Task: estimate the optB88-vdW result for a neutral Pt monovacancy (V_Pt) (next to 6 Se) in Pt2SSe2Te (space group P3m1, #156) (24-atom simulation cell).
Answer: near-Fermi-level density of states (DOS, window half-width ≈ 0.4 eV) 0.366 states/eV per atom